Computed values

Dy<sub>5</sub>Ga<sub>3</sub> (#140) by r2SCAN meta-GGA (remark: metallic, and in good metals electrons carry most of the heat) → ratio of bulk modulus to shear modulus 1.72, longitudinal sound velocity v<sub>L</sub> 3.63 km s⁻¹, transverse acoustic velocity 2.08 km s⁻¹, average acoustic velocity 2.31 km s⁻¹, θ<sub>Debye</sub> 234 K, minimum phonon thermal conductivity 0.50 W/m-K
AgPd2F6 (C2/m) by r2SCAN meta-GGA → elastic constant C<sub>46</sub> 7.7 GPa
InTa<sub>3</sub>(PO<sub>4</sub>)<sub>6</sub> (#7) by r2SCAN meta-GGA → E(VB) − E(VB−1) 0.00 eV
Tl<sub>2</sub>BaThSe<sub>4</sub> (#10) by HSE06 hybrid DFT → calculated minimum direct energy gap 1.83 eV, calculated E<sub>g</sub> (with SOC) 1.69 eV, calculated minimum direct band gap with spin-orbit coupling 1.72 eV
(NH<sub>4</sub>)<sub>2</sub>HPO<sub>3</sub>·H<sub>2</sub>O (#14) by r²SCAN+rVV10 → E<sub>form</sub> -0.96 eV atom⁻¹
Ba<sub>2</sub>Ag<sub>3</sub>Al<sub>5</sub> (#72) by r2SCAN meta-GGA → N_5d(E<sub>F</sub>) of Ba in states/(eV·Ba atom) 0.60, N_4d(E<sub>F</sub>) of Ag in states/(eV·Ag atom) 0.062, N_3p(E<sub>F</sub>) of Al in states/(eV·Al atom) 0.52
TaAu<sub>8</sub> (#139) by r2SCAN meta-GGA → reflectivity at 450 nm 50 %, reflectivity at 550 nm 60 %, reflectivity at 633 nm 67 %, reflectivity at 650 nm 69 %
Na<sub>3</sub>Y<sub>2</sub>AcS<sub>6</sub> (#12) by r2SCAN meta-GGA → E(VB) − E(VB−1) 0.00 eV
CuTaO3 (Pnma) by r2SCAN meta-GGA → elastic constant C<sub>11</sub> 249 GPa, elastic constant C<sub>12</sub> 96.9 GPa, elastic constant C<sub>13</sub> 187 GPa, elastic constant C<sub>22</sub> 386 GPa, elastic constant C<sub>23</sub> 127 GPa, elastic constant C<sub>33</sub> 354 GPa
RaSrCo2O6 (Amm2) by r²SCAN+U → E<sub>form</sub> -1.89 eV atom⁻¹
Y3Ni2Rh7 (R-3m) by r2SCAN meta-GGA → small-sphere absorption in water over the 400–700 nm range 13 μm²/μm³, small-sphere absorption in water over the 700–1350 nm range 3.1 μm²/μm³
C26H32Cl2N4NiO2 (P-1) by r²SCAN+rVV10 → electron eff. mass (26° off the (100) normal) 14 m0, electron effective mass at 2° from [1−10] 32 m0
YMg4Pt15 (P4/mmm) by r2SCAN meta-GGA → ε<sub>2</sub>^inter(0.5 eV) 74, ε<sub>2</sub>^inter(0.75 eV) 39, ε<sub>2</sub>^inter(1 eV) 34, ε<sub>2</sub>^inter(1.25 eV) 30, ε<sub>2</sub>^inter(1.5 eV) 26, ε<sub>2</sub>^inter(2 eV) 26
C<sub>2</sub>H<sub>10</sub>F<sub>7</sub>N<sub>2</sub>Ta (#15) by r²SCAN+rVV10 shifted to the HSE06 gap → absorption threshold for vertical transitions at α = 1 μm⁻¹ 8.16 eV, calculated absorption edge offset above E<sub>g</sub> 0.52 eV, absorption threshold for vertical transitions at α = 10 μm⁻¹ 8.62 eV, α<sub>dir</sub>(589 nm) 0.00 per μm, ideal solar conversion efficiency of a 0.5 micron thick PV cell without phonon-assisted absorption 0.0 %
Sc<sub>3</sub>CNS (#164) by r2SCAN meta-GGA → elastic constant C<sub>11</sub> 266 GPa, elastic constant C<sub>12</sub> 109 GPa, elastic constant C<sub>13</sub> 69.2 GPa, elastic constant C<sub>33</sub> 302 GPa, elastic constant C<sub>44</sub> 107 GPa, elastic constant C<sub>14</sub> -6.7 GPa
Y2Pt4Ge3Sb (P-4m2) by r2SCAN meta-GGA → E<sub>form</sub> -0.88 eV atom⁻¹